1. HfZrSn2Se8, sheet: PBE energy of formation -0.80 eV/atom
2. monoclinic ZrSn3Si4S2O14 in No. 6: LDA energy of formation -2.31 eV/atom